Computed values

* a Si dangling bond (backed by three Si) near the interface of SiO2 on Si0.75Ge0.25(001) strained to Si, 0.8 Å into the Si0.75Ge0.25 from interface 2: DFT-HSE06 (remark: one site in one model) net spin moment (charge state +1) 0.00 μB, length of the Si atom's shortest bond, to Si (charge state +1) 2.31 Å, intrinsic atomic orbital (IAO) charge of the Si atom (charge state +1) 0.24 e
* defect complex of an oxygen vacancy and an added nitrogen atom near the a-HfO2/a-In3GaZn2O8 heterointerface, a-HfO2 side of interface 2, d = 0.0 Å: DFT-HSE06 (remark: one site in one model) net spin moment (charge state +3) 0.00 μB, length of the N atom's shortest bond, to O (charge state +3) 1.42 Å, intrinsic atomic orbital (IAO) charge of the N atom (charge state +3) -0.16 e
* Ir substituting for W in free-standing monolayer 2H-WSe2: DFT-HSE06 (remark: such sites, shapes and spins missed their lab check) net spin moment (charge -2) 1 μB, distance from the Ir atom to its nearest neighbour, Se (charge -2) 2.42 Å, Bader charge of the Ir atom (charge -2) -0.01 e
* a Si dangling bond (backed by three O) near the interface of SiO2 on Si(001) under 1.5% biaxial tension, 3.6 Å into the amorphous SiO2 from interface 2: DFT-HSE06 (remark: one site in one model) net spin moment (charge state 0) 1 μB, length of the Si atom's shortest bond, to O (charge state 0) 1.626 Å, intrinsic atomic orbital (IAO) charge of the Si atom (charge state 0) 1.40 e, largest Hirshfeld spin of one atom, on Si (charge state 0) 0.70 μB
* single Ne atom on free-standing single-layer 1H-WS2 with a monovacancy in the upper S plane, activated complex for permeation: rev-vdW-DF2 on r2SCAN+rVV10 geometries net spin moment 0.00 μB
* free-standing InSe monolayer with B at the Se site: DFT-HSE06 (remark: such sites, shapes and spins missed their lab check) net spin moment (charge 0) 1 μB, distance from the B atom to its nearest neighbour, In (charge 0) 2.20 Å, Bader charge of the B atom (charge 0) -0.76 e, net spin moment (charge -1) 0.0 μB, distance from the B atom to its nearest neighbour, In (charge -1) 2.17 Å, Bader charge of the B atom (charge -1) -0.77 e
* a Si dangling bond (backed by two Ge and one O) with added O near the interface of HfO2/SiO2 on Si0.75Ge0.25(001) strained to Si, 0.4 Å into the Si0.75Ge0.25 from interface 4, the lower (001) face of Si0.75Ge0.25 against SiO2: DFT-HSE06 (remark: one site in one model) net spin moment (charge state +1) 0.00 μB, length of the O atom's shortest bond, to Si (charge state +1) 1.526 Å, intrinsic atomic orbital (IAO) charge of the O atom (charge state +1) -0.90 e
* Ag on Sn's site in free-standing monolayer 1T-SnS2: DFT-HSE06 (remark: such sites, shapes and spins missed their lab check) net spin moment (charge 0) 1 μB, distance from the Ag atom to its nearest neighbour, S (charge 0) 2.43 Å, Bader charge of the Ag atom (charge 0) 0.61 e, net spin moment (charge -1) 0.0 μB, distance from the Ag atom to its nearest neighbour, S (charge -1) 2.41 Å, Bader charge of the Ag atom (charge -1) 0.61 e
* Si dangling bond (backed by three N) near the interface of SiO2 on Si3N4, a-Si3N4 side of interface 1, d = 6.8 Å: DFT-HSE06 (remark: one site in one model) net spin moment (charge state 0) 1 μB, length of the Si atom's shortest bond, to N (charge state 0) 1.729 Å, intrinsic atomic orbital (IAO) charge of the Si atom (charge state 0) 1.07 e, largest Hirshfeld spin of one atom, on Si (charge state 0) 0.54 μB
* Fe on Ga's site with added H near the interface of amorphous SiO2 on amorphous InGaZnO4 (model 2), a-InGaZnO4 side of interface 1, d = 4.1 Å: DFT-HSE06 (remark: one site in one model) net spin moment (charge state +2) 4 μB, largest Hirshfeld spin of one atom, on Fe (charge state +2) 3.38 μB
* H interstitial defect in the vicinity of the nitrided SiO2/4H-SiC{0001} polar-face interface, 4.9 Å into the 4H-SiC from interface 1, the Si face, (0001), of 4H-SiC against nitrided SiO2, bonded to 1 C + 1 Si at charge +1, bonded to 4 Si at charge -1: DFT-HSE06 (remark: one site in one model; its depth differs with its charge) net spin moment (charge state -1) 0.00 μB, length of the H atom's shortest bond, to Si (charge state -1) 1.775 Å, intrinsic atomic orbital (IAO) charge of the H atom (charge state -1) -0.31 e
* vacant O site near the boundary between Al2O3 and Al0.25Ga0.75N(0001), 3.6 Å inside the a-Al2O3 layer, measured from interface 1 with the Ga-face (0001) of Al0.25Ga0.75N, site bonded to 3 Al atoms: DFT-HSE06 (remark: one site in one model) net spin moment (charge state +1) 1 μB, shortest distance across the vacancy, Al-Al (charge state +1) 3.41 Å, largest Hirshfeld spin of one atom, on Al (charge state +1) 0.39 μB
* O vacancy near the amorphous ZrO2/amorphous SiO2 interface, site in the amorphous ZrO2 film, 5.6 Å off interface 1, CN = 3 (Zr): DFT-HSE06 (remark: one site in one model) net spin moment (charge state +1) 1 μB, shortest distance across the vacancy, Zr-Zr (charge state +1) 2.99 Å, largest Hirshfeld spin of one atom, on Zr (charge state +1) 0.37 μB
* missing N atom near the interface of a Si3N4 film on Si(111), site in the amorphous Si3N4 film, 4.2 Å off interface 2, CN = 3 (Si): DFT-HSE06 (remark: one site in one model) net spin moment (charge state -1) 0.00 μB, shortest distance across the vacancy, Si-Si (charge state -1) 2.46 Å
* N dangling bond (backed by three Ga) with added H near the interface of SiO2 on the polar faces of GaN, 1.0 Å deep in GaN, interface 2, N-face (000-1) GaN/SiO2: DFT-HSE06 (remark: one site in one model) net spin moment (charge state 0) 0.00 μB
* an O vacancy near the interface of amorphous Al2O3 on bixbyite In2O3(001), 0.1 Å into the amorphous Al2O3 from interface 1, at a site bonded to 2 Al + 2 In: DFT-HSE06 (remark: one site in one model) net spin moment (charge state 0) 0.00 μB, shortest distance across the vacancy, In-In (charge state 0) 2.82 Å
* one H2 molecule on free-standing graphene with a single C vacancy, at the bottom of the physisorption potential well: rev-vdW-DF2 on r2SCAN+rVV10 geometries (remark: the molecule can also react with the sheet) net spin moment 1.86 μB
* As_S in free-standing monolayer 1T-HfS2: DFT-HSE06 (remark: such sites, shapes and spins missed their lab check) net spin moment (charge 0) 1 μB, distance from the As atom to its nearest neighbour, Hf (charge 0) 2.73 Å, Bader charge of the As atom (charge 0) -0.89 e, net spin moment (charge -1) 0.0 μB, distance from the As atom to its nearest neighbour, Hf (charge -1) 2.61 Å, Bader charge of the As atom (charge -1) -1.22 e
* Cu_Pd in free-standing monolayer penta-PdSe2: DFT-HSE06 (remark: such sites, shapes and spins missed their lab check) net spin moment (charge -1) 0.0 μB, distance from the Cu atom to its nearest neighbour, Se (charge -1) 2.43 Å, Bader charge of the Cu atom (charge -1) 0.42 e
* an adatom of C on free-standing monolayer 2H-WS2: DFT-HSE06 (remark: the same atoms are lower as another defect; the spin is unsure; such sites, shapes and spins missed their lab check) net spin moment (charge 0) 0.0 μB
* a regular As-As bond with added H near the interface of Al2O3 on As-terminated In0.5Ga0.5As(001), 1.2 Å into the In0.5Ga0.5As from interface 1, the upper As-terminated (001) face of In0.5Ga0.5As against Al2O3: DFT-HSE06 (remark: one site in one model) net spin moment (charge state +2) 1 μB, length of the H atom's shortest bond, to As (charge state +2) 1.513 Å, intrinsic atomic orbital (IAO) charge of the H atom (charge state +2) 0.00 e, largest Hirshfeld spin of one atom, on As (charge state +2) 0.66 μB
* defect complex of an oxygen vacancy and an added nitrogen atom near the a-Al2O3/a-In3GaZn2O8 heterointerface, a-Al2O3 side of interface 1, d = 0.4 Å: DFT-HSE06 (remark: one site in one model) net spin moment (charge state 0) 1 μB, length of the N atom's shortest bond, to Al (charge state 0) 1.84 Å, intrinsic atomic orbital (IAO) charge of the N atom (charge state 0) -0.78 e, largest Hirshfeld spin of one atom, on N (charge state 0) 0.72 μB
* O vacancy near the interface in HfO2/SiO2/Si(001), in amorphous HfO2, 3.5 Å from the first SiO2/HfO2 interface (interface 2), site coordinated by 3 Hf: DFT-HSE06 (remark: one site in one model) net spin moment (charge state 0) 0.00 μB, shortest distance across the vacancy, Hf-Hf (charge state 0) 3.14 Å
* an O vacancy near the interface of amorphous Al2O3 on amorphous SiO2, 4.1 Å into the amorphous Al2O3 from interface 2, at a site bonded to 3 Al: DFT-HSE06 (remark: one site in one model) net spin moment (charge state +2) 0.00 μB, shortest distance across the vacancy, Al-Al (charge state +2) 3.21 Å
* interstitial H atom in the vicinity of the a-HfO2/a-Al2O3 interface, 0.3 Å from interface 2 in a-Al2O3, bonded to 1 O for q = +1 and to 2 Hf for q = -1: DFT-HSE06 (remark: one site in one model) net spin moment (charge state -1) 0.00 μB, length of the H atom's shortest bond, to Hf (charge state -1) 1.9 Å, intrinsic atomic orbital (IAO) charge of the H atom (charge state -1) -0.25 e
* missing N atom near the interface of a Si2N2O film on Si(001), site in the amorphous Si2N2O film, 3.2 Å off interface 2, CN = 3 (Si): DFT-HSE06 (remark: one site in one model) net spin moment (charge state +1) 0.00 μB, shortest distance across the vacancy, Si-Si (charge state +1) 2.48 Å
* O vacancy with 2 added H atoms near the amorphous HfO2/amorphous In2O3 interface, a-In2O3 side of interface 1, d = 1.3 Å: DFT-HSE06 (remark: one site in one model) net spin moment (charge state +2) 0.00 μB
* interstitial H in the near-interface region of a pseudomorphic Al0.25Ga0.75N/GaN(0001) heterostructure, 2.5 Å into GaN from interface 2, N face (000-1) of GaN against Al0.25Ga0.75N, bonded to 1 N at charge +1 and to 3 Ga at charge -1: DFT-HSE06 (remark: one site in one model) net spin moment (charge state 0) 1 μB, intrinsic atomic orbital (IAO) charge of the H atom (charge state 0) 0.05 e, largest Hirshfeld spin of one atom, on H (charge state 0) 0.36 μB
* Au on Se's site in free-standing monolayer 2H-MoSe2: DFT-HSE06 (remark: such sites, shapes and spins missed their lab check) net spin moment (charge +1) 0.0 μB, distance from the Au atom to its nearest neighbour, Mo (charge +1) 2.74 Å, Bader charge of the Au atom (charge +1) -0.23 e, net spin moment (charge 0) 1 μB, distance from the Au atom to its nearest neighbour, Mo (charge 0) 2.72 Å, Bader charge of the Au atom (charge 0) -0.27 e
* interstitial H near the interface of amorphous HfO2 on amorphous InGaZn4O7, 3.4 Å into the amorphous InGaZn4O7 from interface 1, bonded to 1 O at charge +1, bonded to 2 Zn at charge -1: DFT-HSE06 (remark: one site in one model) net spin moment (charge state +1) 0.00 μB, length of the H atom's shortest bond, to O (charge state +1) 0.977 Å, intrinsic atomic orbital (IAO) charge of the H atom (charge state +1) 0.35 e
* single bromine atom on a suspended graphene membrane with one carbon atom missing, activated complex for permeation: rev-vdW-DF2 on r2SCAN+rVV10 geometries net spin moment 1 μB
* near-interface Ga vacancy with added H in an amorphous HfO2/amorphous InGa3Zn2O8 stack, a-InGa3Zn2O8 side of interface 1, d = 3.0 Å: DFT-HSE06 (remark: one site in one model; the passivant doesn't stay bonded at the defect; the defect moves or rebonds away from this site) net spin moment (charge state +4) 0.00 μB, length of the H atom's shortest bond, to O (charge state +4) 0.965 Å, intrinsic atomic orbital (IAO) charge of the H atom (charge state +4) 0.40 e